Relaxed structures from a DFT study of these cases:
- a 2-atom Ir cluster on W(110), with half a layer of O in threefold hollows (2×1)
- a single Ir adatom on W(110), with half a layer of O in threefold hollows (2×1)
- a 3-atom Ir cluster on W(110), with half a layer of O in threefold hollows (2×1)

They can include metastable forms and reference structures, such as a clean host or a free molecule. Learned potentials proposed many of the starting structures, and made any amorphous part.

A slab (IrO8W64), relaxed in r2SCAN+rVV10 with the first 32 atoms held:
73
Lattice="10.9511 0 0 -3.6504 10.3248 0 0 0 26.4" pbc="T T F"
W 0.913 1.291 2
W 3.65 1.291 2
W 6.388 1.291 2
W 9.126 1.291 2
W 0 3.872 2
W 2.738 3.872 2
W 5.476 3.872 2
W 8.213 3.872 2
W -0.913 6.453 2
W 1.825 6.453 2
W 4.563 6.453 2
W 7.301 6.453 2
W -1.825 9.034 2
W 0.913 9.034 2
W 3.65 9.034 2
W 6.388 9.034 2
W 0 0 4.235
W 2.738 0 4.235
W 5.476 0 4.235
W 8.213 0 4.235
W -0.913 2.581 4.235
W 1.825 2.581 4.235
W 4.563 2.581 4.235
W 7.301 2.581 4.235
W -1.825 5.162 4.235
W 0.913 5.162 4.235
W 3.65 5.162 4.235
W 6.388 5.162 4.235
W -2.738 7.744 4.235
W 0 7.744 4.235
W 2.738 7.744 4.235
W 5.476 7.744 4.235
W 2.734 3.896 6.431
W 6.371 9.02 6.442
W 0.915 1.285 6.492
W 3.63 1.308 6.503
W 6.372 1.303 6.509
W 9.115 1.29 6.469
W -0.018 3.888 6.486
W 5.469 3.881 6.498
W 8.2 3.881 6.482
W -0.938 6.476 6.491
W 1.807 6.474 6.472
W 4.558 6.461 6.498
W 7.294 6.453 6.466
W -1.844 9.044 6.499
W 3.635 9.038 6.493
W 0.878 9.053 6.465
W 10.04 2.57 8.636
W 0.93 5.182 8.62
W 5.4 0.044 8.675
W 10.855 0.026 8.669
W 7.331 2.549 8.741
W 1.769 2.683 8.677
W 4.437 2.708 8.702
W 3.563 5.224 8.67
W 6.36 5.158 8.686
W 9.053 5.17 8.731
W 5.498 7.713 8.713
W -0.007 7.758 8.709
W 8.124 7.793 8.658
W 2.644 7.878 8.68
W 4.564 10.266 8.699
W 2.714 0.037 8.801
O -0.395 6.076 9.848
O 6.877 0.867 9.87
O 4.153 1.003 9.912
O 5.967 3.532 9.87
O 8.796 3.494 9.912
O 4.948 6.077 9.857
O -1.398 8.647 9.885
O 4.086 8.616 9.879
Ir 0.853 1.327 10.49

A slab (IrO8W64), relaxed in RPBE with the first 32 atoms held:
73
Lattice="10.9511 0 0 -3.6504 10.3248 0 0 0 26.4" pbc="T T F"
W 0.913 1.291 2
W 3.65 1.291 2
W 6.388 1.291 2
W 9.126 1.291 2
W 0 3.872 2
W 2.738 3.872 2
W 5.476 3.872 2
W 8.213 3.872 2
W -0.913 6.453 2
W 1.825 6.453 2
W 4.563 6.453 2
W 7.301 6.453 2
W -1.825 9.034 2
W 0.913 9.034 2
W 3.65 9.034 2
W 6.388 9.034 2
W 0 0 4.235
W 2.738 0 4.235
W 5.476 0 4.235
W 8.213 0 4.235
W -0.913 2.581 4.235
W 1.825 2.581 4.235
W 4.563 2.581 4.235
W 7.301 2.581 4.235
W -1.825 5.162 4.235
W 0.913 5.162 4.235
W 3.65 5.162 4.235
W 6.388 5.162 4.235
W -2.738 7.744 4.235
W 0 7.744 4.235
W 2.738 7.744 4.235
W 5.476 7.744 4.235
W 0.911 1.288 6.541
W 9.111 1.293 6.514
W -0.019 3.888 6.526
W 2.732 3.896 6.475
W 5.468 3.88 6.546
W 8.199 3.883 6.529
W -0.939 6.476 6.537
W 1.805 6.477 6.514
W 4.557 6.46 6.544
W 7.293 6.455 6.511
W -1.844 9.046 6.548
W 3.633 9.039 6.54
W 6.369 9.023 6.486
W 0.877 9.056 6.51
W 3.629 1.309 6.553
W 6.372 1.303 6.555
W 10.033 2.58 8.721
W 0.918 5.189 8.698
W 8.12 7.798 8.742
W 10.847 0.03 8.756
W 5.397 0.055 8.766
W 7.317 2.561 8.829
W 1.76 2.69 8.766
W 4.432 2.708 8.791
W 3.554 5.232 8.752
W 6.35 5.162 8.774
W 9.049 5.177 8.82
W 5.486 7.72 8.797
W -0.018 7.764 8.797
W 2.64 7.88 8.764
W 4.553 10.275 8.783
W 2.696 0.049 8.896
O 6.884 0.877 9.998
O 4.144 0.997 10.044
O 5.956 3.54 9.998
O 8.797 3.499 10.038
O -0.388 6.073 9.977
O 4.942 6.079 9.979
O -1.402 8.649 10.016
O 4.083 8.622 10.004
Ir 0.832 1.341 10.617

A slab (IrO8W64), relaxed in PBEsol with the first 32 atoms held:
73
Lattice="10.9511 0 0 -3.6504 10.3248 0 0 0 26.4" pbc="T T F"
W 0.913 1.291 2
W 3.65 1.291 2
W 6.388 1.291 2
W 9.126 1.291 2
W 0 3.872 2
W 2.738 3.872 2
W 5.476 3.872 2
W 8.213 3.872 2
W -0.913 6.453 2
W 1.825 6.453 2
W 4.563 6.453 2
W 7.301 6.453 2
W -1.825 9.034 2
W 0.913 9.034 2
W 3.65 9.034 2
W 6.388 9.034 2
W 0 0 4.235
W 2.738 0 4.235
W 5.476 0 4.235
W 8.213 0 4.235
W -0.913 2.581 4.235
W 1.825 2.581 4.235
W 4.563 2.581 4.235
W 7.301 2.581 4.235
W -1.825 5.162 4.235
W 0.913 5.162 4.235
W 3.65 5.162 4.235
W 6.388 5.162 4.235
W -2.738 7.744 4.235
W 0 7.744 4.235
W 2.738 7.744 4.235
W 5.476 7.744 4.235
W 2.735 3.9 6.42
W 6.368 9.019 6.429
W 0.913 1.287 6.484
W 3.629 1.31 6.491
W 6.371 1.304 6.493
W 9.112 1.291 6.459
W -0.019 3.89 6.473
W 5.468 3.881 6.484
W 8.2 3.882 6.47
W -0.941 6.476 6.477
W 1.806 6.479 6.459
W 4.557 6.462 6.484
W 7.293 6.454 6.455
W -1.846 9.044 6.486
W 3.632 9.039 6.477
W 0.874 9.057 6.453
W 10.845 0.015 8.644
W -0.909 2.57 8.62
W 0.92 5.19 8.597
W 3.558 5.236 8.649
W 8.123 7.8 8.637
W 5.4 0.055 8.654
W 7.32 2.559 8.717
W 1.773 2.698 8.653
W 4.434 2.711 8.684
W 6.349 5.159 8.663
W 9.048 5.171 8.71
W 5.486 7.717 8.687
W -0.016 7.763 8.684
W 2.645 7.881 8.655
W 4.553 10.269 8.675
W 2.699 0.052 8.78
O 6.877 0.872 9.849
O -0.4 6.082 9.823
O 4.954 6.081 9.835
O 4.144 1.004 9.887
O 5.963 3.536 9.85
O 8.791 3.493 9.883
O 4.087 8.62 9.857
O -1.396 8.655 9.859
Ir 0.848 1.331 10.45

A slab (Ir2O8W64), relaxed in r2SCAN+rVV10 with the first 32 atoms held:
74
Lattice="10.9511 0 0 -3.6504 10.3248 0 0 0 26.4" pbc="T T F"
W 0.913 1.291 2
W 3.65 1.291 2
W 6.388 1.291 2
W 9.126 1.291 2
W 0 3.872 2
W 2.738 3.872 2
W 5.476 3.872 2
W 8.213 3.872 2
W -0.913 6.453 2
W 1.825 6.453 2
W 4.563 6.453 2
W 7.301 6.453 2
W -1.825 9.034 2
W 0.913 9.034 2
W 3.65 9.034 2
W 6.388 9.034 2
W 0 0 4.235
W 2.738 0 4.235
W 5.476 0 4.235
W 8.213 0 4.235
W -0.913 2.581 4.235
W 1.825 2.581 4.235
W 4.563 2.581 4.235
W 7.301 2.581 4.235
W -1.825 5.162 4.235
W 0.913 5.162 4.235
W 3.65 5.162 4.235
W 6.388 5.162 4.235
W -2.738 7.744 4.235
W 0 7.744 4.235
W 2.738 7.744 4.235
W 5.476 7.744 4.235
W 6.372 9.026 6.436
W 0.899 1.265 6.458
W 3.626 1.31 6.504
W 6.359 1.311 6.504
W 9.109 1.29 6.465
W -0.013 3.887 6.479
W 2.747 3.905 6.46
W 5.466 3.89 6.511
W 8.201 3.882 6.477
W -0.93 6.469 6.492
W 1.817 6.474 6.473
W 4.57 6.476 6.492
W 7.304 6.454 6.466
W -1.844 9.038 6.498
W 3.635 9.046 6.487
W 0.876 9.052 6.466
W 1.756 2.631 8.64
W 10.027 2.556 8.614
W 0.926 5.182 8.633
W 10.839 0.003 8.67
W 5.384 0.059 8.671
W 7.305 2.561 8.742
W 6.366 5.172 8.688
W 9.083 5.159 8.731
W 3.602 5.264 8.743
W 0.009 7.733 8.718
W 5.501 7.73 8.7
W 8.131 7.791 8.654
W 2.653 7.873 8.671
W 4.553 10.274 8.699
W 2.692 0.037 8.793
W 4.445 2.705 8.772
O 6.869 0.873 9.873
O 4.141 0.979 9.932
O 5.98 3.549 9.905
O 8.776 3.478 9.902
O -0.415 6.08 9.87
O 5.038 6.142 9.894
O -1.381 8.643 9.875
O 4.078 8.627 9.87
Ir 0.804 1.314 10.484
Ir 2.568 3.915 10.532

A slab (Ir2O8W64), relaxed in RPBE with the first 32 atoms held:
74
Lattice="10.9511 0 0 -3.6504 10.3248 0 0 0 26.4" pbc="T T F"
W 0.913 1.291 2
W 3.65 1.291 2
W 6.388 1.291 2
W 9.126 1.291 2
W 0 3.872 2
W 2.738 3.872 2
W 5.476 3.872 2
W 8.213 3.872 2
W -0.913 6.453 2
W 1.825 6.453 2
W 4.563 6.453 2
W 7.301 6.453 2
W -1.825 9.034 2
W 0.913 9.034 2
W 3.65 9.034 2
W 6.388 9.034 2
W 0 0 4.235
W 2.738 0 4.235
W 5.476 0 4.235
W 8.213 0 4.235
W -0.913 2.581 4.235
W 1.825 2.581 4.235
W 4.563 2.581 4.235
W 7.301 2.581 4.235
W -1.825 5.162 4.235
W 0.913 5.162 4.235
W 3.65 5.162 4.235
W 6.388 5.162 4.235
W -2.738 7.744 4.235
W 0 7.744 4.235
W 2.738 7.744 4.235
W 5.476 7.744 4.235
W 0.897 1.269 6.505
W 9.105 1.292 6.509
W -0.013 3.886 6.521
W 2.745 3.905 6.51
W 8.2 3.883 6.521
W -0.93 6.467 6.537
W 1.816 6.475 6.517
W 4.569 6.473 6.538
W 7.302 6.455 6.511
W -1.844 9.039 6.547
W 3.633 9.047 6.533
W 6.371 9.028 6.478
W 0.875 9.054 6.51
W 3.624 1.311 6.556
W 6.358 1.311 6.552
W 5.465 3.888 6.562
W 1.745 2.639 8.737
W 10.019 2.562 8.698
W 0.916 5.189 8.717
W 8.128 7.794 8.737
W 10.832 0.003 8.752
W 5.383 0.068 8.763
W 7.295 2.571 8.83
W 6.36 5.175 8.775
W 9.078 5.163 8.814
W 3.592 5.273 8.832
W -0.002 7.742 8.803
W 5.489 7.736 8.783
W 2.648 7.877 8.753
W 4.543 10.283 8.783
W 2.677 0.048 8.887
W 4.438 2.706 8.876
O 6.877 0.881 10.002
O 8.781 3.48 10.028
O 5.978 3.556 10.035
O -0.413 6.079 9.995
O 5.049 6.149 10.016
O -1.386 8.645 10.004
O 4.074 8.633 9.994
O 4.137 0.965 10.069
Ir 0.774 1.313 10.612
Ir 2.556 3.934 10.664

A slab (Ir2O8W64), relaxed in PBEsol with the first 32 atoms held:
74
Lattice="10.9511 0 0 -3.6504 10.3248 0 0 0 26.4" pbc="T T F"
W 0.913 1.291 2
W 3.65 1.291 2
W 6.388 1.291 2
W 9.126 1.291 2
W 0 3.872 2
W 2.738 3.872 2
W 5.476 3.872 2
W 8.213 3.872 2
W -0.913 6.453 2
W 1.825 6.453 2
W 4.563 6.453 2
W 7.301 6.453 2
W -1.825 9.034 2
W 0.913 9.034 2
W 3.65 9.034 2
W 6.388 9.034 2
W 0 0 4.235
W 2.738 0 4.235
W 5.476 0 4.235
W 8.213 0 4.235
W -0.913 2.581 4.235
W 1.825 2.581 4.235
W 4.563 2.581 4.235
W 7.301 2.581 4.235
W -1.825 5.162 4.235
W 0.913 5.162 4.235
W 3.65 5.162 4.235
W 6.388 5.162 4.235
W -2.738 7.744 4.235
W 0 7.744 4.235
W 2.738 7.744 4.235
W 5.476 7.744 4.235
W 0.894 1.263 6.445
W 2.749 3.91 6.448
W 6.37 9.026 6.426
W 3.626 1.31 6.491
W 6.358 1.312 6.489
W 9.105 1.29 6.454
W -0.016 3.888 6.468
W 5.465 3.89 6.498
W 8.2 3.883 6.464
W -0.932 6.469 6.478
W 1.817 6.476 6.463
W 4.57 6.476 6.479
W 7.303 6.456 6.455
W -1.845 9.038 6.485
W 3.632 9.047 6.473
W 0.874 9.054 6.455
W 10.835 0 8.649
W 5.388 0.07 8.649
W 1.753 2.635 8.6
W 10.024 2.555 8.6
W 0.918 5.186 8.615
W 8.132 7.801 8.633
W 2.655 7.876 8.649
W 7.296 2.569 8.719
W 6.357 5.173 8.665
W 9.075 5.161 8.708
W 3.597 5.278 8.728
W 0.001 7.74 8.69
W 5.491 7.736 8.675
W 4.545 10.278 8.676
W 2.68 0.049 8.772
W 4.439 2.711 8.757
O -0.419 6.085 9.841
O -1.378 8.649 9.849
O 6.87 0.877 9.853
O 4.137 0.982 9.904
O 8.773 3.479 9.875
O 5.978 3.552 9.883
O 5.044 6.146 9.872
O 4.082 8.631 9.85
Ir 0.814 1.333 10.449
Ir 2.551 3.907 10.495
